beta-ZrNiH [Cmcm], r2SCAN structure, axes a < c < b by HSE06 + Boltzmann transport with a constant mean free path (remark: not checked against measurements) -> orbital MR (B ⊥ I, Bλ = 100 T nm, three-axis average) 1.2 %, orbital MR (B ⊥ I, Bλ = 1000 T nm, three-axis average) 31 %, relative resistivity change from orbital motion in a longitudinal magnetic field, averaged over three axes at Bℓ = 100 T nm 0.70 %, relative resistivity change from orbital motion in a longitudinal magnetic field, averaged over three axes at Bℓ = 1000 T nm 13 %